DFT results

hydroxylated m-HfO2(-111) with 2.3 terminal and 2.3 bridging OH groups per nm², loss peak (mostly the O-H stretch of OH bonded to two Hf) in the infrared difference spectrum (after less before, reacting groups only, field normal to the surface, 20 cm-1 line width) of the step O-H* + RuCp2 → O-Ru(C5H5)* + CpH, 1.3 nm² cell | r²SCAN+rVV10 (remark: not checked against measurements; the product may have lower forms) | integrated IR intensity of a single line as high as the loss peak, per cell: 8.2 km/mol
α-cristobalite SiO2(101) with 4.9 single silanols per nm², loss peak (mostly the O-H stretch of hydrogen-bonded OH2 bonded to Mg) in the infrared difference spectrum (after less before, reacting groups only, field normal to the surface, 20 cm-1 line width) of the step Mg-O-H* + Hf(NMe2)4 → Mg-O-Hf(NMe2)3* + HNMe2 (earlier: MgCp2 binds at O-H and loses Cp as CpH, then H2O replaces the grafted group's Cp with OH, releasing CpH), 1.6 nm² cell | r²SCAN+rVV10 (remark: not checked against measurements; other bonds also changed, which the equation doesn't show; the product may have lower forms) | integrated IR intensity of a single line as high as the loss peak, per cell: 200 km/mol